Task: estimate the rev-vdW-DF2 result for gaseous Ga2(C9H14N2)2(Me)2 (C9H14N2 has SMILES CC(C)(C)[N-]Cc1ccc[n-]1) (from the crystal with space group C2/c, 4 formula units per primitive cell, hypothetical packing copied from the Al analogue).
Answer: dipole moment 6.50 D, mean Ga-N bond length 2.000 Å and mean Ga-C bond length 1.968 Å

Q: What does ωB97X-V give for gaseous NiH(CH3)Cl2 (remark: a species has a lower, rearranged form)?
A: The dipole moment is 2.28 D.

Task: estimate the rev-vdW-DF2 result for gaseous Ni(hfac)2(MeCN)2 (from the crystal with space group Cmce, 2 formula units per primitive cell).
Answer: dipole moment 0.14 D, mean Ni-N bond length 2.011 Å and mean Ni-O bond length 2.027 Å

Task: estimate the ωB97X-D3(BJ) result for gaseous BCl2SCH3.
Answer: dipole moment 2.26 D

Q: What does ωB97X-D3(BJ) give for gaseous PtH(PH2)Cl2(CO) (remark: a species has a lower, rearranged form)?
A: The dipole moment is 6.35 D.

Task: estimate the ωB97X-D3(BJ) result for gaseous Hf(OH)3I.
Answer: dipole moment 3.84 D

Q: What does ωB97X-D3(BJ) give for gaseous Cu(C2H5)(hfac)I (hfac: hexafluoroacetylacetonate) (remark: a species has a lower, rearranged form)?
A: The dipole moment is 3.15 D.

Q: What does ωB97M-V without VV10//ωB97X-D3(BJ) give for gaseous Fe(C6H6)(C4H6) (name: (benzene)(butadiene)iron)?
A: The dipole moment is 2.39 D.

Q: What does ωB97X-D3(BJ) give for gaseous SnI4?
A: The dipole moment is 0.02 D.

Task: estimate the ωB97X-D3(BJ) result for gaseous TiCpClF2.
Answer: dipole moment 4.34 D

Q: What does ωB97X-D3(BJ) give for gaseous RhH(C2H4)CpF?
A: The dipole moment is 4.79 D.

Task: estimate the ωB97X-D3(BJ) result for gaseous Ni(SiHCl2)(acac) (acac: acetylacetonate) (remark: a ground state's spin is unsure).
Answer: dipole moment 2.79 D

Task: estimate the ωB97X-D3(BJ) result for gaseous W(CH3)3Cl3.
Answer: dipole moment 2.70 D

Q: What does rev-vdW-DF2 give for gaseous Cr(C7H8)(C7H5N) (C7H8 has SMILES Cc1ccccc1, C7H5N has SMILES N#Cc1ccccc1) (from the crystal with space group Pbca, 8 formula units per primitive cell)?
A: The dipole moment is 4.82 D, the lowest harmonic wavenumber is 33 cm-1 and the mean Cr-C bond length is 2.139 Å.

Task: estimate the ωB97X-D3(BJ) result for gaseous Al(OSi(OH)(OSiH3)2)(CH3)2.
Answer: dipole moment 2.28 D

Q: What does ωB97M-V without VV10//ωB97X-D3(BJ) give for gaseous YCp2(SiH3) (name: bis(cyclopentadienyl)(silyl)yttrium)?
A: The dipole moment is 4.80 D.

Q: What does rev-vdW-DF2 give for gaseous Li4(C4F9O)4 (C4F9O has SMILES [O-]C(C(F)(F)F)(C(F)(F)F)C(F)(F)F) (from the crystal with space group P21/c, 4 formula units per primitive cell)?
A: The dipole moment is 0.00 D, the mean Li-F bond length is 2.386 Å, the mean Li-O bond length is 1.962 Å and the mean bridged Li-Li distance is 2.755 Å.

Q: What does ωB97X-D3(BJ) give for gaseous Al(dmpd)Cl2 (dmpd: 2,4-dimethylpentadienyl)?
A: The dipole moment is 5.50 D.

Task: estimate the ωB97X-D3(BJ) result for gaseous RhH(CH2CHCH2)(CH3)(CO)2 (remark: a species has a lower, rearranged form).
Answer: dipole moment 1.67 D

Task: estimate the rev-vdW-DF2 result for gaseous NaC8F6H6NO, the monomer of Na4(C8H6F6NO)4 (C8H6F6NO has SMILES C=CCN=C(C=C([O-])C(F)(F)F)C(F)(F)F) (from the crystal with space group P21/c, 4 formula units per primitive cell, an ordered model of a disordered crystal).
Answer: dipole moment 8.54 D

Task: estimate the ωB97X-D3(BJ) result for gaseous Cu(CH3CH(CH3)O)(acac) (acac: acetylacetonate).
Answer: dipole moment 3.82 D

Q: What does rev-vdW-DF2 give for gaseous Fe(C15H23Si2)2 (C15H23Si2 has SMILES C[Si](C)(C)c1cc([Si](C)(C)C)[c-]2ccccc12) (from the P21/c crystal, 4 f.u. per primitive cell)?
A: The dipole moment is 0.34 D and the mean Fe-C bond length is 2.074 Å.

Q: What does ωB97X-D3(BJ) give for gaseous Hf(CH3)2CpCl?
A: The dipole moment is 2.78 D.

Task: estimate the ωB97X-D3(BJ) result for gaseous Ti(SiCl2CH3)Cl3.
Answer: dipole moment 1.78 D